tetragonal MnFe$_{4}$ (I4/mmm, No. 139), (001) surface plane, 21.0 Å thick layer / DFT-PBEsol / nearest-neighbor distance averaged over all atoms: 2.405 Å / z$_{max}$ − z$_{min}$ of the slab's atomic positions: 19.61 Å / separation of the closest pair of atoms: 2.397 Å
tetragonal Au$_{2}$Cu (I4/mmm, No. 139), (001) surface plane, 5.5 Å thick layer / DFT-r2SCAN / nearest-neighbor distance averaged over all atoms: 2.664 Å / z$_{max}$ − z$_{min}$ of the slab's atomic positions: 3.502 Å / separation of the closest pair of atoms: 2.664 Å
tetragonal EuRhSi$_{3}$ (I4mm, No. 107), (100) surface plane, 8.3 Å thick layer / DFT-PBEsol / nearest-neighbor distance averaged over all atoms: 2.484 Å / z$_{max}$ − z$_{min}$ of the slab's atomic positions: 6.264 Å / separation of the closest pair of atoms: 2.301 Å
RuBiSb (P21/c), (110) surface, 8.7 Å film / DFT-r2SCAN / nearest-neighbor distance averaged over all atoms: 2.594 Å / z$_{max}$ − z$_{min}$ of the slab's atomic positions: 9.040 Å / separation of the closest pair of atoms: 2.520 Å
Hf$_{2}$TaSi$_{2}$, (100)-oriented film, thickness t ≈ 14 Å (ordered-cell indices), Ti substitution at the outermost Hf sites / DFT-PBEsol / nearest-neighbor distance averaged over all atoms: 2.546 Å / thickness between the outermost atoms: 12.03 Å / nearest-neighbour distance from a substitution site to the rest of the slab: 2.550 Å
cubic Ti$_{6}$Al$_{2}$C (Fm$\bar{3}$m, No. 225), (111) surface plane, 14.1 Å thick layer / DFT-PBEsol / nearest-neighbor distance averaged over all atoms: 2.246 Å / z$_{max}$ − z$_{min}$ of the slab's atomic positions: 11.93 Å / separation of the closest pair of atoms: 2.039 Å
tetragonal Li$_{4}$IrO$_{4}$ (I4/m, No. 87), (101) surface plane, 9.8 Å thick layer / DFT-HSE06 (remark: not the ground state) / nearest-neighbor distance averaged over all atoms: 1.888 Å / z$_{max}$ − z$_{min}$ of the slab's atomic positions: 8.197 Å / separation of the closest pair of atoms: 1.857 Å
ScSbO4 (P21/c), (001) surface, 13.2 Å film / DFT-HSE06 / nearest-neighbor distance averaged over all atoms: 1.958 Å / z$_{max}$ − z$_{min}$ of the slab's atomic positions: 12.08 Å / separation of the closest pair of atoms: 1.880 Å
rhombohedral CsLaSTe (R3m, No. 160), (11$\bar{2}$0) surface plane, 6.7 Å thick layer / DFT-HSE06 / nearest-neighbor distance averaged over all atoms: 3.034 Å / z$_{max}$ − z$_{min}$ of the slab's atomic positions: 5.418 Å / separation of the closest pair of atoms: 2.702 Å
hexagonal TaSnSe$_{2}$ (P$\bar{6}$m2, No. 187), (11$\bar{2}$0) surface plane, 8.5 Å thick layer / DFT-r2SCAN / nearest-neighbor distance averaged over all atoms: 2.632 Å / z$_{max}$ − z$_{min}$ of the slab's atomic positions: 7.410 Å / separation of the closest pair of atoms: 2.445 Å
orthorhombic strontium diiodide (Pbca, No. 61), (010) surface plane, 15.2 Å thick layer / DFT-HSE06 / nearest-neighbor distance averaged over all atoms: 3.283 Å / z$_{max}$ − z$_{min}$ of the slab's atomic positions: 14.30 Å / separation of the closest pair of atoms: 3.205 Å
orthorhombic Pd$_{3}$Au$_{3}$Cu$_{2}$ (Immm, No. 71), (100) surface plane, 5.9 Å thick layer / DFT-r2SCAN / nearest-neighbor distance averaged over all atoms: 2.636 Å / z$_{max}$ − z$_{min}$ of the slab's atomic positions: 3.948 Å / separation of the closest pair of atoms: 2.562 Å
tetragonal Fe$_{2}$Ni$_{3}$Cu (P4/mmm, No. 123), (110) surface plane, 10.5 Å thick layer / DFT-r2SCAN / nearest-neighbor distance averaged over all atoms: 2.451 Å / z$_{max}$ − z$_{min}$ of the slab's atomic positions: 9.021 Å / separation of the closest pair of atoms: 2.408 Å
rhombohedral divanadium trisulfide (R$\bar{3}$c, No. 167), (10$\bar{1}$1) surface plane, 7.0 Å thick layer / DFT-PBEsol (remark: doubtful) / nearest-neighbor distance averaged over all atoms: 2.203 Å / z$_{max}$ − z$_{min}$ of the slab's atomic positions: 6.669 Å / separation of the closest pair of atoms: 2.163 Å
W2S3Te (C2/m), sheet, 1 layer / r2SCAN+D3(BJ) / nearest-neighbor distance averaged over all atoms: 2.454 Å / thickness between the outermost atoms: 3.496 Å / unit-cell edge length a: 3.260 Å / lattice constant b: 5.608 Å
RhCo2Ni (P3m1), (11-20) surface, 6.4 Å film / DFT-PBEsol / nearest-neighbor distance averaged over all atoms: 2.395 Å / z$_{max}$ − z$_{min}$ of the slab's atomic positions: 5.199 Å / separation of the closest pair of atoms: 2.339 Å
monoclinic VWGe$_{4}$ (C2/m, No. 12), (110) surface plane, 6.1 Å thick layer / DFT-r2SCAN / nearest-neighbor distance averaged over all atoms: 2.566 Å / z$_{max}$ − z$_{min}$ of the slab's atomic positions: 5.142 Å / separation of the closest pair of atoms: 2.523 Å
La2PtPd, (11-20) film, about 8 Å thick ({110} on the underlying cubic axes), with Gd for the outermost La / DFT-PBEsol / nearest-neighbor distance averaged over all atoms: 2.793 Å / thickness between the outermost atoms: 6.336 Å / nearest-neighbour distance from a substitution site to the rest of the slab: 2.752 Å
tetragonal CaMn$_{4}$Ge$_{6}$ (I$\bar{4}$2m, No. 121), (001) surface plane, 13.1 Å thick layer / DFT-PBEsol / nearest-neighbor distance averaged over all atoms: 2.431 Å / z$_{max}$ − z$_{min}$ of the slab's atomic positions: 12.79 Å / separation of the closest pair of atoms: 2.295 Å
SrPtAs, (11-20) film, about 11 Å thick (on the ordered crystal's own axes), with Ca for the outermost Sr / DFT-PBEsol / nearest-neighbor distance averaged over all atoms: 2.630 Å / thickness between the outermost atoms: 8.822 Å / nearest-neighbour distance from a substitution site to the rest of the slab: 3.073 Å
Co4PtNi (P6/mmm), (11-20) surface, 4.0 Å film / DFT-r2SCAN / nearest-neighbor distance averaged over all atoms: 2.369 Å / z$_{max}$ − z$_{min}$ of the slab's atomic positions: 2.059 Å / separation of the closest pair of atoms: 2.311 Å
DyTiGe, (001)-oriented film, ca. 8 Å thick, outermost dysprosium exchanged for erbium / DFT-PBEsol / nearest-neighbor distance averaged over all atoms: 2.786 Å / thickness between the outermost atoms: 5.138 Å / nearest-neighbour distance from a substitution site to the rest of the slab: 2.934 Å
Pd$_{2}$Te, (001)-oriented film, ca. 12 Å thick, outermost palladium exchanged for platinum / DFT-PBEsol / nearest-neighbor distance averaged over all atoms: 2.666 Å / thickness between the outermost atoms: 10.55 Å / nearest-neighbour distance from a substitution site to the rest of the slab: 2.693 Å
monoclinic CoMnS$_{3}$ (P2$_{1}$/m, No. 11), (100) surface plane, 11.3 Å thick layer / DFT-PBEsol / nearest-neighbor distance averaged over all atoms: 2.208 Å / z$_{max}$ − z$_{min}$ of the slab's atomic positions: 10.74 Å / separation of the closest pair of atoms: 2.151 Å